First-principles data

InGaZnO₄ in the amorphous state, In atom (neighbours O at 2.13, 2.19, 2.20, 2.20 and 2.27 Å; H at 1.94 Å; nearest metal Zn at 3.15 Å; 1.94 Å from the defect) at an O vacancy holding two H (charge +2; as one H on metal and a hydroxyl; the missing O was bonded to 3 In and 1 Ga; nearest metals In at 2.1 Å, In at 2.2 Å, Ga at 2.3 Å, In at 2.4 Å and Ga at 3.4 Å) by r²SCAN (remark: not checked against measurements; a learned potential made the glass; without the cell's charged background, about 0.2 eV higher per unit of positive charge; with the core hole its sign may differ) => initial-state chemical shift of the In 1s binding energy from its mean in the defect-free film 0.29 eV, initial-state contribution to the In 1s binding energy shift, referenced to the same atom with no defect present 0.42 eV